Calculations on ordered ZrSi₀.₅Ge₀.₅ (space group Pmc2₁) (superlattice period 1 + 1) with PBEsol yield a formation energy of -1.0 eV/atom.
Calculations on Zr₂Sc₂Co₃Ga (space group P4mm) (superlattice period 2 + 2) with LDA (remark: doubtful: it includes the strain energy of another functional's geometry) yield a formation energy of -0.4 eV/atom.
With PET-OMAD-S (machine-learned potential), we obtain for Ba2Zn (space group I4/mmm) a formation energy of -0.1 eV/atom.
Calculations on Rh₂BiSbS₂ (space group P2₁) (superlattice period 2 + 2) with HSE06 yield a formation energy of -0.7 eV/atom.
Calculations on ordered Rb₀.₅K₀.₅CuC₂ (space group P4̄m2) (superlattice period 1 + 1) with HSE06 yield a formation energy of 0.2 eV/atom.
Calculations on Ni₂C (space group P6₃/mmc) with RPA@r2SCAN yield a formation energy of 0.3 eV/atom.
With SevenNet-0 (machine-learned potential), we obtain for ScCuSi (space group P6₃/mmc) a formation energy of -0.7 eV/atom.
With HSE06, we obtain for YSn (space group Cmcm) a formation energy of -0.9 eV/atom.
With TPSS, we obtain for Ti₃Ni (space group Pm3̄n) (remark: doubtful: it includes the strain energy of another functional's geometry) a formation energy of -0.2 eV/atom.
With LAK, we obtain for Ti6TlInN2 (space group P4/mmm) (1 + 1 superlattice) (remark: doubtful: it includes the strain energy of another functional's geometry) a formation energy of -0.7 eV/atom.
Calculations on ordered Pd₂Ge₀.₅Si₀.₅ (space group P4/mmm) with MS2 (remark: doubtful: it includes the strain energy of another functional's geometry) yield a formation energy of -0.5 eV/atom.
With PBEsol, we obtain for TiCu2 (space group P6/mmm) a formation energy of -0.1 eV/atom.